{"compound": "ordered Mg0.5Zn0.5O", "space_group": "P3m1", "system": "-0.75% equibiaxial strain in (0001)", "method": "PBEsol", "strain normal to the (0001) plane [%]": 0.838}
{"compound": "ordered Ga0.6Al0.4N", "space_group": "R3m", "system": "+1.5% equibiaxial strain in (0001)", "method": "r2SCAN", "strain normal to the (0001) plane [%]": -0.591}
{"compound": "ordered Cd0.25Zn0.75S0.5Se0.5", "space_group": "P3m1", "system": "-2.4% equibiaxial strain in (0001)", "method": "PBE", "strain normal to the (0001) plane [%]": 1.517}
{"compound": "wurtzite zinc selenide", "system": "+1.5% equibiaxial strain in (0001)", "method": "PBEsol", "strain normal to the (0001) plane [%]": -0.905}
{"compound": "CuInI4", "space_group": "P-3m1", "system": "-2.4% equibiaxial strain in (0001)", "method": "PBE+D3(BJ)", "strain normal to the (0001) plane [%]": 2.318}
{"compound": "In2SbBi", "space_group": "R3m", "system": "-0.8% equibiaxial strain in (0001)", "method": "PBEsol", "strain normal to the (0001) plane [%]": 0.540}
{"compound": "MoSTe", "space_group": "P3m1", "system": "+0.5% equibiaxial strain in (0001)", "method": "PBE+D3(BJ)", "strain normal to the (0001) plane [%]": -0.208}
{"compound": "ordered GaSe0.25S0.75", "space_group": "P3m1", "system": "-0.8% equibiaxial strain in (0001)", "method": "PBE+D3(BJ)", "strain normal to the (0001) plane [%]": 0.399}
{"compound": "In9Ga3Se6TeS5", "space_group": "P31m", "system": "-1% biaxial strain in the (0001) plane", "method": "PBE+D3(BJ)", "strain normal to the (0001) plane [%]": 0.610}
{"compound": "Si7C4Ge3", "space_group": "R3m", "system": "-1.5% biaxial strain in the (0001) plane", "method": "PBE", "strain normal to the (0001) plane [%]": 0.944}
{"compound": "ordered In0.5Ga0.5Sb", "space_group": "P3m1", "system": "-3% equibiaxial strain in (0001)", "method": "PBE", "strain normal to the (0001) plane [%]": 1.413}
{"compound": "ScInGaAlO6", "space_group": "R3", "system": "+1.5% biaxial strain in the (0001) plane", "method": "PBE", "strain normal to the (0001) plane [%]": -1.089}